{"formula": "orthorhombic LuAlTa2O8", "sg": "Imm2, No. 44", "xc": "DFT-HSE06", "compression modulus [GPa]": 216}
{"formula": "rhombohedral Ti3N", "sg": "R-3c, No. 167", "xc": "DFT-PBEsol", "compression modulus [GPa]": 167}
{"formula": "KRbTl2O2", "sg": "Cm", "xc": "MACE-MPA-0 (machine-learned potential)", "compression modulus [GPa]": 21}
{"formula": "orthorhombic Zr4NiCu", "sg": "Cmmm, No. 65", "xc": "MACE-MPA-0 (machine-learned potential)", "compression modulus [GPa]": 116}
{"formula": "tetragonal WNi4Al3", "sg": "I4/mmm, No. 139", "xc": "DFT-PBEsol", "compression modulus [GPa]": 188}
{"formula": "tetragonal Hf3ScTi4Sb4", "sg": "I4mm, No. 107", "xc": "MACE-MPA-0 (machine-learned potential)", "compression modulus [GPa]": 116}
{"formula": "KNaTa2O6", "sg": "Fm-3m", "xc": "DFT-PBEsol", "compression modulus [GPa]": 206}
{"formula": "orthorhombic Rb5LiO6", "sg": "Imm2, No. 44", "xc": "DFT-PBEsol", "compression modulus [GPa]": 25}
{"formula": "tetragonal ordered Zr2Si0.5Sn0.5", "sg": "I422, No. 97", "xc": "DFT-PBEsol", "compression modulus [GPa]": 123}
{"formula": "hexagonal LaCu3Al2", "sg": "P6/mmm, No. 191", "xc": "DFT-HSE06", "compression modulus [GPa]": 88}
{"formula": "SnGe4C", "sg": "I-4m2", "xc": "DFT (LDA)", "remark": "doubtful: the cell is unstable against strain in DFT", "compression modulus [GPa]": 85}
{"formula": "monoclinic InAl6P4Sb3", "sg": "Cm, No. 8", "xc": "DFT-PBEsol", "compression modulus [GPa]": 67}
{"formula": "monoclinic Nb2NiPt3", "sg": "C2, No. 5", "xc": "DFT-PBEsol", "compression modulus [GPa]": 260}
{"formula": "HfPdZn4", "sg": "P6/mmm", "xc": "DFT-PBEsol", "compression modulus [GPa]": 134}
{"formula": "MgLi2SnSe4", "sg": "I-4", "xc": "DFT-PBEsol", "compression modulus [GPa]": 32}
{"formula": "tetragonal LaTi2Zn", "sg": "P4mm, No. 99", "xc": "PET-OMat-S (machine-learned potential)", "compression modulus [GPa]": 65}